Computed values

Compound; Symmetry; Case; Method; Remark; Result
monoclinic HfO₂; -; Mg_Hf–Sn_Hf, charge -1, spin 1/2, about C1 symmetry, nucleus: O with 2 Hf at 1.97 to 2.06 Å and 1 Mg at 2.01 Å, 2.77 Å from the atom with the most spin; hybrid DFT (HSE06); this charge is never the stable one; l = 1 component of the spin population in the atom's PAW sphere 0.016 electrons
antiparallel MgCl₂/ZrS₂ heterobilayer (MgCl₂ on top) sliding from AbC AcB to AbC BaC stacking; -; stacking sequence read from the bottom up, capital letters denote anions, lattice-matched by strain; rev-vdW-DF2; not checked against measurements; "lattice constant 3.650 Å; electrostatic potential step change (top − bottom, in vacuum) -15.9 mV; switchable P_2D (half the absolute change in vertical dipole per area) 0.070 pC/m; ideal interlayer shear strength for sliding from AbC AcB stacking 281 MPa"
zinc-blende GaAs; -; Ga_As–Zn_Ga, net charge 0, electron spin 1/2, roughly Cs local symmetry; PBEsol on HSE06 geometries; probably depends on the cell's size; "total net spin on arsenic atoms 0.51 electrons; total net spin on gallium atoms 0.48 electrons; total net spin on zinc atoms 0.01 electrons"
NbN; P6̄m2, no. 187; Ga solute, chemical-potential range limited by precipitation of the pure elements or by vacancies forming spontaneously, without other compounds as competing phases; DFT (r2SCAN); not checked against measurements; "equilibrium activation energy for diffusion by the interstitial mechanism, relative to its most stable site (Nb-rich limit) 7.60 eV; equilibrium activation energy for diffusion by the interstitial mechanism, relative to its most stable site (N-rich limit) 10.25 eV"